Calculated properties

At the PBEsol ΔSCF on r2SCAN+rVV10 geometries level, a Cl atom (in Cl2Si; bonded to Si) of the adsorbed product of the step SiCl3* → SiCl2* + Cl* (earlier: Si2Cl6 dissociates at its bond to SiCl3; SiCl3 = trichlorosilyl) on bare monoclinic-phase HfO₂ (1̄11) substrate (θ = 0.76 nm⁻²) (remark: its lab check passed, but had no case like this; the product may have lower forms) shows an EB(Cl 2p3/2) (adsorbate-free surface E_vac = 0, calibrated to one experimental line) of 205.29 eV.